First-principles data

| Formula | Space group | System | Theory | Result |
|---|---|---|---|---|
| In2GaN2As | C2 | Si incorporated on the N sublattice (next to 2 Ga and 2 In), 1 in 10 | SevenNet-0 (machine-learned potential) | substitutional energy 0.53 eV |
| ZnGeSn2O6 | R3 | - | DFT (PBEsol) | bulk elastic modulus 164 GPa |